crystal, case, functional, remark, result
amorphous InZnO_x (In/Zn = 2/1), "In atom (bonded to 6 O; 3.76 Å from the defect) at an O vacancy holding one H (charge -1; as H on metal; the missing O was bonded to 3 In; nearest metals In at 1.7 Å, In at 1.9 Å, In at 2.2 Å, In at 3.3 Å and In at 3.7 Å)", LAK on r2SCAN geometries, "such values missed their lab check, which had only other elements; a learned potential made the glass; it may ionize in a larger cell; metals trap two of the electrons, and in HSE06 such forms are almost never as stable as charge +1; the sign means little, as η is near 1", quadrupole coupling C_Q of ¹¹⁵In 177 MHz
amorphous InGaO_x (In/Ga = 2/1), "In atom (bonded to 5 O; 2.98 Å from the defect) at an O vacancy holding two H (charge +2; as one H on metal and a hydroxyl; the missing O was bonded to 1 In and 2 Ga; nearest metals Ga at 2.0 Å, Ga at 2.1 Å, In at 2.4 Å, In at 3.0 Å and Ga at 3.7 Å)", r2SCAN, "such values missed their lab check, which had only other elements; a learned potential made the glass", quadrupole coupling C_Q of ¹¹⁵In -257 MHz; field-gradient asymmetry η 0.85
amorphous InGaO_x (In/Ga = 1/2), "In atom (bonded to 6 O at 2.12 to 2.31 Å), melt-quench model no. 3, without defects", r2SCAN, "such values missed their lab check, which had only other elements; a learned potential made the glass", quadrupole coupling C_Q of ¹¹⁵In 237 MHz; field-gradient asymmetry η 0.30
a-InGaZnO (In:Ga:Zn = 3:1:1), "In atom (bonded to 6 O at 2.12 to 2.35 Å), melt-quench model no. 6, without defects", HSE06 on r2SCAN geometries, "such values missed their lab check, which had only other elements; a learned potential made the glass", quadrupole coupling C_Q of ¹¹⁵In -80 MHz
amorphous InZnO_x (In/Zn = 1/1), "In atom (bonded to 5 O; to 6 O without the defect; 1.86 Å from the defect) at an O vacancy with one H 3.4 Å away (charge -1; as H on metal; the missing O was bonded to 3 In and 1 Zn; the metals nearest to the vacant site are Zn at 1.6 Å, In at 1.9 Å, In at 1.9 Å, In at 2.8 Å and In at 3.4 Å)", LAK on r2SCAN geometries, "such values missed their lab check, which had only other elements; a learned potential made the glass; it may ionize in a larger cell; metals trap two of the electrons, and in HSE06 such forms are almost never as stable as charge +1", quadrupole coupling C_Q of ¹¹⁵In -158 MHz
amorphous In2O3, "In atom (bonded to 5 O at 2.05 to 2.39 Å), defect-free, quenched sample 6", HSE06 on r2SCAN geometries, "such values missed their lab check, which had only other elements; a learned potential made the glass", quadrupole coupling C_Q of ¹¹⁵In -318 MHz
amorphous In-Ga-Zn oxide (In:Ga:Zn = 1:4:1), "In atom (bonded to 5 O; to 6 O without the defect; 2.60 Å from the defect) at an O vacancy (charge 0; the missing O was bonded to 3 In and 1 Ga; nearest metals Ga at 1.6 Å, In at 1.8 Å, In at 2.6 Å, In at 2.7 Å and Ga at 3.2 Å)", LAK on r2SCAN geometries, "such values missed their lab check, which had only other elements; a learned potential made the glass", quadrupole coupling C_Q of ¹¹⁵In 201 MHz
a-InGaZnO (In:Ga:Zn = 3:2:1), "In atom (bonded to 6 O; 2.56 Å from the defect) at interstitial H (charge -1; as a hydroxyl; nearest metals Ga at 2.5 Å, In at 2.6 Å, Zn at 2.6 Å, Zn at 3.0 Å and In at 3.1 Å)", HSE06 on r2SCAN geometries, "such values missed their lab check, which had only other elements; a learned potential made the glass; it may ionize in a larger cell; metals trap two of the electrons, and in HSE06 such forms are almost never as stable as charge +1; includes a lasting rearrangement of the glass", quadrupole coupling C_Q of ¹¹⁵In 126 MHz
amorphous InGaO_x (In/Ga = 1/1), "In atom (bonded to 5 O; 3.39 Å from the defect) at an O vacancy holding one H (charge +1; as H on metal; the missing O was bonded to 1 In and 2 Ga; nearest metals Ga at 1.6 Å, In at 2.2 Å, Ga at 2.8 Å, In at 3.4 Å and Ga at 3.6 Å)", HSE06 on r2SCAN geometries, "such values missed their lab check, which had only other elements; a learned potential made the glass; includes a lasting rearrangement of the glass", quadrupole coupling C_Q of ¹¹⁵In 247 MHz
a-InGaZnO (In:Ga:Zn = 1:2:1), "In atom (bonded to 5 O and 1 H; to 6 O without the defect; 1.80 Å from the defect) at an O vacancy holding two H (charge 0; as two H on metals; the missing O was bonded to 2 In, 1 Ga and 1 Zn; nearest metals Zn at 2.1 Å, In at 2.2 Å, Ga at 2.3 Å, In at 2.4 Å and In at 3.3 Å)", LAK on r2SCAN geometries, "such values missed their lab check, which had only other elements; a learned potential made the glass", quadrupole coupling C_Q of ¹¹⁵In 63 MHz
a-InGaZnO (In:Ga:Zn = 2:1:1), "In atom (bonded to 6 O at 2.11 to 2.25 Å), melt-quench model no. 8, without defects", HSE06 on r2SCAN geometries, "such values missed their lab check, which had only other elements; a learned potential made the glass", quadrupole coupling C_Q of ¹¹⁵In 106 MHz
a-InGaZnO (In:Ga:Zn = 10:1:1), "In atom (bonded to 6 O; 3.91 Å from the defect) at an O vacancy with one H 2.1 Å away (charge -1; as H on metal; the missing O was bonded to 3 In and 1 Zn; the metals nearest to the vacant site are In at 1.6 Å, In at 1.8 Å, Zn at 2.4 Å, In at 2.8 Å and In at 3.5 Å)", HSE06 on r2SCAN geometries, "such values missed their lab check, which had only other elements; a learned potential made the glass; it may ionize in a larger cell; metals trap two of the electrons, and in HSE06 such forms are almost never as stable as charge +1", quadrupole coupling C_Q of ¹¹⁵In -328 MHz
a-InGaZnO (In:Ga:Zn = 2:1:2), "In atom (bonded to 5 O; 3.56 Å from the defect) at an O vacancy holding one H (charge -1; as H on metal; the missing O was bonded to 1 Ga and 3 Zn; nearest metals Zn at 1.7 Å, Ga at 2.1 Å, Zn at 2.5 Å, Zn at 2.8 Å and In at 2.8 Å)", HSE06 on r2SCAN geometries, "such values missed their lab check, which had only other elements; a learned potential made the glass; it may ionize in a larger cell; metals trap two of the electrons, and in HSE06 such forms are almost never as stable as charge +1; the sign means little, as η is near 1", quadrupole coupling C_Q of ¹¹⁵In -98 MHz
amorphous In-Ga-Zn oxide (In:Ga:Zn = 5:1:3), "In atom (bonded to 5 O; 3.27 Å from the defect) at interstitial H (charge -1; as a hydroxyl; nearest metals In at 2.3 Å, Zn at 2.5 Å, In at 2.5 Å, In at 2.7 Å and Zn at 3.0 Å)", LAK on r2SCAN geometries, "such values missed their lab check, which had only other elements; a learned potential made the glass; metals trap two of the electrons, and in HSE06 such forms are almost never as stable as charge +1; includes a lasting rearrangement of the glass", quadrupole coupling C_Q of ¹¹⁵In -198 MHz
amorphous InZnO_x (In/Zn = 5/1), "In atom (bonded to 6 O; 3.25 Å from the defect) at an O vacancy holding one H (charge +1; as H on metal; the missing O was bonded to 4 In; nearest metals In at 2.0 Å, In at 2.4 Å, In at 2.5 Å, In at 2.7 Å and Zn at 3.1 Å)", HSE06 on r2SCAN geometries, "such values missed their lab check, which had only other elements; a learned potential made the glass", quadrupole coupling C_Q of ¹¹⁵In -67 MHz
a-InGaZnO (In:Ga:Zn = 1:3:6), "In atom (bonded to 5 O; 3.53 Å from the defect) at an O vacancy holding two H (charge 0; as two H on metals; the missing O was bonded to 4 Zn; nearest metals Zn at 1.8 Å, Zn at 2.1 Å, Zn at 2.4 Å, Zn at 2.8 Å and Ga at 3.4 Å)", r2SCAN, "such values missed their lab check, which had only other elements; a learned potential made the glass; the sign means little, as η is near 1", quadrupole coupling C_Q of ¹¹⁵In -183 MHz; field-gradient asymmetry η 0.97